Computed values

Calculations on neutral Nb<sub>W</sub> in AlCNbW (P-6m2) (32-atom simulation cell) with LDA yield a DOS within ~0.4 eV of E<sub>F</sub> of 0.426 states/eV per atom.
With PBEsol0, we obtain for ordered InAl<sub>2.5</sub>Ga<sub>0.5</sub>NAs<sub>3</sub> (Cm) a calculated electronic band gap of 1.2 eV.
With SevenNet-0 (machine-learned potential), we obtain for FeGeSi (Ima2) a cell volume per atom of 13 Å^3/atom.
Calculations on the NiRuSi<sub>4</sub> (101) surface (P4/mmm) (12.7 Å slab) with r2SCAN (remark: doubtful: the cells may differ in a second way, such as a distortion that only some of them made, so their differences needn't come from the stated change) yield a min. internuclear distance of 2.256 Å.